DFT results

Task: estimate the r²SCAN+rVV10 result for a surface Ru atom (bonded to 6 Al and 4 Ru, and to 3 C and Ru of the adsorbate; 0.4 Å above the adsorbate-free surface's top heavy atom) beside reacted (benzene)(1,3-cyclohexadiene)ruthenium (split into C12H13Ru (on Al and Ru) and H (on Ru)) on bare (110) face of RuAl (coverage 1.00 per nm²) (remark: other products may be lower).
Answer: length of the shortest ruthenium–aluminum bond 2.58 angstrom, longest Ru–Al bond length 2.84 angstrom, smallest bonded Ru–Ru distance 2.95 angstrom, largest bonded Ru–Ru distance 3.24 angstrom, minimum Ru–C bond distance to the adsorbed species 2.14 angstrom and longest surface–adsorbate Ru–C bond 2.43 angstrom